Computed values

Compound  Space group  System  Functional  Remark  Result
HfNbCSn  -  film, in (10-10) orientation,, roughly 8 Å in thickness, outermost Sn sites occupied by Pb  PBEsol  -  average nearest-neighbor distance 2.367 Å; vertical height h between the lowest and highest atoms 7.789 Å; shortest interatomic distance between a substituted site and the remainder of the film 3.118 Å
Au5Cu  #189  (10-10) slab, 8.5 Å thick film  r²SCAN  -  average nearest-neighbor distance 2.724 Å; height difference between the highest and lowest nuclei in the film 6.978 Å; shortest interatomic distance 2.698 Å
PdNi2InSb  #156  (11-20) slab, 8.4 Å thick film  r²SCAN  -  average nearest-neighbor distance 2.544 Å; height difference between the highest and lowest nuclei in the film 6.667 Å; shortest interatomic distance 2.425 Å
Ta2Mo3S5Se5  #8  isolated sheet, 2L  r²SCAN+D3(BJ)  -  average nearest-neighbor distance 2.466 Å; vertical height h between the lowest and highest atoms 9.652 Å; mean interlayer distance 6.239 Å
Ti3Se4  #12  (010) slab, 6.9 Å thick film  r²SCAN  -  average nearest-neighbor distance 2.461 Å; height difference between the highest and lowest nuclei in the film 6.145 Å; shortest interatomic distance 2.418 Å
Zn2CdO3  Cmc21  (110) surface, 10.1 Å film  r²SCAN  -  average nearest-neighbor distance 1.972 Å; height difference between the highest and lowest nuclei in the film 8.485 Å; shortest interatomic distance 1.875 Å
Y3Cu4Si2  #12  (110) slab, 7.6 Å thick film  r²SCAN  -  average nearest-neighbor distance 2.539 Å; height difference between the highest and lowest nuclei in the film 6.259 Å; shortest interatomic distance 2.298 Å
Ta2WMo3N4  P4mm  (110) surface, 4.2 Å film  r²SCAN  -  average nearest-neighbor distance 2.096 Å; height difference between the highest and lowest nuclei in the film 2.578 Å; shortest interatomic distance 2.048 Å
Sn3Se4  #12  (110) slab, 7.6 Å thick film  r²SCAN  -  average nearest-neighbor distance 2.683 Å; height difference between the highest and lowest nuclei in the film 6.312 Å; shortest interatomic distance 2.617 Å
ordered Ga0.75Al0.25P0.5Sb0.5  #160  (11-20) slab, 4.1 Å thick film  r²SCAN  -  average nearest-neighbor distance 2.374 Å; height difference between the highest and lowest nuclei in the film 2.970 Å; shortest interatomic distance 2.285 Å
PdNi2B  #63  (010) slab, 8.3 Å thick film  r²SCAN  -  average nearest-neighbor distance 2.079 Å; height difference between the highest and lowest nuclei in the film 7.053 Å; shortest interatomic distance 2.007 Å
ordered Sc0.2In0.6Ga0.2N  #44  (100) slab, 6.9 Å thick film  r²SCAN  -  average nearest-neighbor distance 2.045 Å; height difference between the highest and lowest nuclei in the film 6.726 Å; shortest interatomic distance 1.902 Å
EuFCl  #129  (100) slab, 4.0 Å thick film  PBEsol  -  average nearest-neighbor distance 2.537 Å; height difference between the highest and lowest nuclei in the film 3.180 Å; shortest interatomic distance 2.392 Å
Mn2ZrWO8  #65  (100) slab, 9.7 Å thick film  r²SCAN  not the ground state  average nearest-neighbor distance 1.889 Å; height difference between the highest and lowest nuclei in the film 8.909 Å; shortest interatomic distance 1.762 Å
TiVAl2  -  (100) film, about 8 Å thick ({110} on the underlying tetragonal axes), with Tl for the outermost Al  PBEsol  -  average nearest-neighbor distance 2.701 Å; vertical height h between the lowest and highest atoms 6.525 Å; shortest interatomic distance between a substituted site and the remainder of the film 2.781 Å
Zr2Mo3Ge4  #14  (010) slab, 10.2 Å thick film  r²SCAN  -  average nearest-neighbor distance 2.588 Å; height difference between the highest and lowest nuclei in the film 8.824 Å; shortest interatomic distance 2.428 Å